AlIn₂Sb₃ [P3m1] | DFT (r2SCAN) | elastic constant C33 92.62 GPa | elastic constant C44 22.81 GPa | Poisson's ratio (Hill average) 0.272 | Vickers hardness (empirical estimate) 3.893 GPa | longitudinal speed of sound in a polycrystal 3.972 km/s | transverse speed of sound in a polycrystal 2.225 km/s
PbFCl-type BiOBr | DFT (LDA) | elastic constant C33 40.24 GPa | elastic constant C44 24.88 GPa | Poisson's ratio (Hill average) 0.256
AgK₂Br₃ [P-3m1] | DFT (PBEsol) | elastic constant C33 32.48 GPa | elastic constant C44 12.75 GPa | Poisson's ratio (Hill average) 0.381 | longitudinal speed of sound in a polycrystal 2.865 km/s | transverse speed of sound in a polycrystal 1.258 km/s | elastic Debye temperature 136.0 K
ordered Ga₀.₅Al₀.₅As₀.₅Sb₀.₅ [R3m] | DFT (PBE) | elastic constant C33 112.9 GPa | elastic constant C44 29.71 GPa | Poisson's ratio (Hill average) 0.242 | Vickers hardness (empirical estimate) 5.139 GPa | longitudinal speed of sound in a polycrystal 4.680 km/s | transverse speed of sound in a polycrystal 2.730 km/s
ZrWS₃Se [P3m1] | GFN1-xTB (tight binding) (remark: doubtful: it relaxed to a cell whose proportions differ from the given one's by over 8%) | elastic constant C33 76.95 GPa | elastic constant C44 8.19 GPa | Poisson's ratio (Hill average) 0.318
SnPbSc₂O₆ [R-3] | DFT (PBE) | elastic constant C33 202.2 GPa | elastic constant C44 45.19 GPa | Poisson's ratio (Hill average) 0.300 | longitudinal speed of sound in a polycrystal 5.822 km/s | transverse speed of sound in a polycrystal 3.113 km/s | elastic Debye temperature 423.8 K
Sr2AlNbO6 [P4/mmm] | DFT (PBEsol) | elastic constant C33 290.0 GPa | elastic constant C44 110.5 GPa | Poisson's ratio (Hill average) 0.234 | longitudinal speed of sound in a polycrystal 7.787 km/s | transverse speed of sound in a polycrystal 4.587 km/s | elastic Debye temperature 662.0 K
ordered Ta₀.₅Nb₀.₅Ru [P4/mmm] | DFT (PBEsol) | elastic constant C33 371.8 GPa | elastic constant C44 76.78 GPa
Ga₂CdO₄ [I-4] | AM05 | elastic constant C33 62.59 GPa | elastic constant C44 39.38 GPa | Poisson's ratio (Hill average) 0.341 | longitudinal speed of sound in a polycrystal 4.430 km/s | transverse speed of sound in a polycrystal 2.178 km/s | elastic Debye temperature 298.8 K
Cd₂CaP₂ [P-3m1] | DFT (PBEsol) | elastic constant C33 99.01 GPa | elastic constant C44 34.07 GPa | Poisson's ratio (Hill average) 0.253 | longitudinal speed of sound in a polycrystal 4.785 km/s | transverse speed of sound in a polycrystal 2.753 km/s | elastic Debye temperature 326.6 K
Bi₂Mg₂Sr [P-3m1], in the unit cell of CaMg₂Bi₂ | DFT (r2SCAN) | elastic constant C33 78.18 GPa | elastic constant C44 32.69 GPa | Poisson's ratio (Hill average) 0.249 | longitudinal speed of sound in a polycrystal 3.761 km/s | transverse speed of sound in a polycrystal 2.175 km/s | elastic Debye temperature 231.2 K
tetragonal BiOCl [P4/nmm] | RPBE+D3 | elastic constant C33 42.46 GPa | elastic constant C44 17.37 GPa | Poisson's ratio (Hill average) 0.279
Al₄ThC₄ [I4/m] | DFT (r2SCAN) | elastic constant C33 400.2 GPa | elastic constant C44 102.7 GPa | Poisson's ratio (Hill average) 0.230 | longitudinal speed of sound in a polycrystal 7.522 km/s | transverse speed of sound in a polycrystal 4.452 km/s | elastic Debye temperature 632.4 K
InBNSb [P3m1] | DFT (r2SCAN) | elastic constant C33 235.6 GPa | elastic constant C44 31.60 GPa | Poisson's ratio (Hill average) 0.281 | longitudinal speed of sound in a polycrystal 5.117 km/s | transverse speed of sound in a polycrystal 2.825 km/s | elastic Debye temperature 361.7 K
2H-WTe2 [P63/mmc] | rev-vdW-DF2 | elastic constant C33 41.32 GPa | elastic constant C44 17.92 GPa | Poisson's ratio (Hill average) 0.179
ordered W₀.₇₅Mo₀.₂₅Te₂ [P-6m2] | r2SCAN+rVV10 | elastic constant C33 44.13 GPa | elastic constant C44 18.85 GPa | Poisson's ratio (Hill average) 0.187
MoTaS₄ [P-6m2] | PBE+D3(BJ) | elastic constant C33 68.45 GPa | elastic constant C44 13.62 GPa
wurtzite AlAs [P6₃mc] | PBEsol+D3(BJ) | elastic constant C33 152.8 GPa | elastic constant C44 30.31 GPa | Poisson's ratio (Hill average) 0.289 | Vickers hardness (empirical estimate) 5.692 GPa | longitudinal speed of sound in a polycrystal 5.795 km/s | transverse speed of sound in a polycrystal 3.155 km/s [lab value: AlAs (F-43m): Poisson's ratio 0.27, longitudinal speed of sound 5.7 km/s (approximate, derived from GaAs/AlAs superlattice line frequencies with elastic model, along growth axis, Raman folded acoustic phonons); AlAs (zincblende, F-43m): Vickers hardness 5 GPa]
ZrNbSr₂O₆ [P4/mmm] | PBE+U | elastic constant C33 320.1 GPa | elastic constant C44 63.57 GPa
ordered CdSe₀.₅Te₀.₅ [P3m1] | DFT (r2SCAN) | elastic constant C33 74.65 GPa | elastic constant C44 11.76 GPa | Poisson's ratio (Hill average) 0.358 | longitudinal speed of sound in a polycrystal 3.373 km/s | transverse speed of sound in a polycrystal 1.588 km/s | elastic Debye temperature 167.6 K
ordered Si₀.₅Ge₀.₅ [P-6m2] | DFT (PBEsol) | elastic constant C33 188.0 GPa | elastic constant C44 43.20 GPa
SnSi4C5 [I-4m2] | DFT (PBE) | elastic constant C33 332.1 GPa | elastic constant C44 189.7 GPa | Poisson's ratio (Hill average) 0.183 | Vickers hardness (empirical estimate) 23.25 GPa | longitudinal speed of sound in a polycrystal 9.729 km/s | transverse speed of sound in a polycrystal 6.061 km/s
NbTiSr₂O₆ [P4/mmm] | DFT (PBE) | elastic constant C33 327.7 GPa | elastic constant C44 85.11 GPa
AgInS2 [I-42d], on the lattice of AgInSe2 | r2SCAN+D3(BJ) | elastic constant C33 46.33 GPa | elastic constant C44 25.05 GPa | Poisson's ratio (Hill average) 0.253 | longitudinal speed of sound in a polycrystal 3.521 km/s | transverse speed of sound in a polycrystal 2.025 km/s | elastic Debye temperature 221.6 K [lab value: unstrained AgInS2 (chalcopyrite, I-42d): Debye temperature 201 K]